- unsupported 5-cation-layer Hf0.5Zr0.5O2 (211) slab cleaved from the antipolar Pbca phase, indexed on a 10.0 × 5.2 × 5.1 Å cell, Hf and Zr in alternate planes, at -1.5% biaxial strain, bare: r2SCAN+rVV10 (remark: not checked against measurements) in-plane normal stress of the equally strained bulk along the 7.18 Å lattice vector (positive in tension) -6.75 GPa, yy component of the bulk stress tensor at equal strain (x along the 7.18 Å cell vector, z along the film normal, positive for tension) -6.89 GPa, magnitude of the in-plane shearing stress parallel to the cell's 7.18 Å side in a bulk crystal under identical strain 0.62 GPa, tensile surface stress along the 7.18 Å in-plane lattice vector (compression negative) 4.23 N/m, transverse surface stress (90° to the 7.18 Å cell axis, tensile > 0) 4.19 N/m, magnitude of the surface shear stress along the 7.18 Å cell edge 0.26 N/m